dried non-crystalline SiO2 featuring exposed, strained Si sites and free OH groups at an areal density of 1.4 nm⁻², reaction [C6H6N]* + Ru(tmm)(CO)3 → [C6H6N]Ru(tmm)(CO)2* + CO (Ru(tmm)(CO)3 = tricarbonyl(trimethylenemethane)ruthenium) at a full inhibitor layer of aniline (bound by aniline → C6H6N* + H*; 1.4 per nm²), less one molecule per cell,, 1.45 nm² periodic slab, gas held at 10 Pa by transition-state theory on r²SCAN+rVV10 (remark: not checked against measurements; an unconfirmed saddle; one patch of a glass that a learned potential made; the slab has a lower form; with estimated vibrations) -> log10 of the attempt frequency for reaction from the adsorbed state in s⁻¹ at 250 °C 12.5, common logarithm of the forward reaction rate coefficient (per second, from the adsorbed state) at 250 °C -7.1
clean Ru(0001), reaction CoCp(CO)2 → Co(C5H5)(CO)* + CO* (CoCp(CO)2 = dicarbonyl(cyclopentadienyl)cobalt) at a full inhibitor layer of butanethiol (bound by BuSH → C4H9S* + ½ H2; 5.7 per nm²), 1.57 nm² periodic slab, gas held at 10 Pa by transition-state theory on r²SCAN+rVV10 (remark: not checked against measurements; a spectator ligand has slipped on or left its metal; the inhibitors move aside, over an unknown barrier; the top may be a constrained point on the way into the layer; with estimated vibrations) -> log10 of the attempt frequency for reaction from the adsorbed state in s⁻¹ at 250 °C 11.6, common logarithm of the forward reaction rate coefficient (per second, from the adsorbed state) at 250 °C -12.1
TiN(111) covered by a complete O layer continuing the N sublattice, with H on one third of the O atoms, reaction O-H* + HfCpCl3 → O-HfCl3* + CpH (HfCpCl3 = trichloro(cyclopentadienyl)hafnium), 0.93 nm² periodic slab, gas held at 10 Pa by transition-state theory on r²SCAN+rVV10 (remark: this method missed its lab check on sticking probabilities; with estimated vibrations) -> log10 of the attempt frequency for reaction from the adsorbed state in s⁻¹ at 250 °C 12.0, common logarithm of the forward reaction rate coefficient (per second, from the adsorbed state) at 250 °C 3.6
β-Si3N4(0001) with 6.0 OH and 6.0 NH per nm², reaction Hacac → acac* + H* (by O-H scission, opening one of the surface's Si-N bonds; Hacac = acetylacetone (enol)), 1.50 nm² cell, gas at 10 Pa by transition-state theory on r²SCAN+rVV10 (remark: this method missed its lab check on sticking probabilities; the slab has a lower form; with estimated vibrations) -> log10 of the attempt frequency for reaction from the adsorbed state in s⁻¹ at 250 °C 11.5, common logarithm of the forward reaction rate coefficient (per second, from the adsorbed state) at 250 °C -8.0
clean W(110), reaction PhSH → S* + C6H5* + H* (in which further bonds part too; PhSH = benzenethiol), 1.13 nm² periodic slab, gas held at 10 Pa by transition-state theory on r²SCAN+rVV10 (remark: this method missed its lab check on sticking probabilities; a lower path may exist; with estimated vibrations) -> log10 of the attempt frequency for reaction from the adsorbed state in s⁻¹ at 250 °C 13.0, common logarithm of the forward reaction rate coefficient (per second, from the adsorbed state) at 250 °C 7.8
a-HfO2 slab with 6.7 surface OH per nm², reaction [C2H5O]* + HfCp(NMe2)3 → NMe2* + [C2H5O]Hf(C5H5)(NMe2)2 (HfCp(NMe2)3 = (cyclopentadienyl)tris(dimethylamido)hafnium) at a full inhibitor layer of ethanol (bound by EtOH + OH* → C2H5O* + H2O; 5.9 per nm²), 1.19 nm² periodic slab, gas held at 10 Pa by transition-state theory on r²SCAN+rVV10 (remark: not checked against measurements; a higher saddle may lie on the way; from a constrained structure, not a true saddle; one patch of a glass that a learned potential made; the constraint may raise the top; with estimated vibrations) -> log10 of the attempt frequency for reaction from the adsorbed state in s⁻¹ at 250 °C 8.1, common logarithm of the forward reaction rate coefficient (per second, from the adsorbed state) at 250 °C -22.5